Computed values

Within DFT-r2SCAN, MoSn2O6 in P42/mnm (remark: doubtful: two programs disagree under PBEsol) is found to have a k (589 nm) of 0.038.

Within r2SCAN+D3(BJ), tin disulfide (SnS2) in P-6m2, hexagonal (remark: doubtful) is found to have a k (589 nm) of 0.585.

Al4GaN4As in I-4m2 (+3% uniaxial strain along [001]) was studied in MVS, where its k (589 nm) equals 0.193, its RI at 193 nm equals 3.014 and its k (193 nm) equals 1.750.

Within DFT-r2SCAN, B4N2AsSb in P-4m2 is found to have a k (589 nm) of 0.240, a RI at 193 nm of 3.085 and a k (193 nm) of 2.188.